Calculated properties

ordered Na0.5Li0.5O (P-6m2, hexagonal) | PBEsol (remark: doubtful: the cell and its end members may not have kept one structure) | energy of mixing from LiO and NaO in the P-6m2 structure: 176.3 meV/atom
NaLi2O3 (R32, rhombohedral) | r2SCAN (remark: doubtful: the cell and its end members may not have kept one structure) | energy of mixing from LiO and NaO in the P-6m2 structure: 110.9 meV/atom